DFT results

compound & symmetry & method & remark & structural energy difference relative to the F222 form [meV per atom] \\
\hline
GeSn & P6$_3$mc, no. 186 & LAK & doubtful: it includes the strain energy of another functional's geometry & -389.5 \\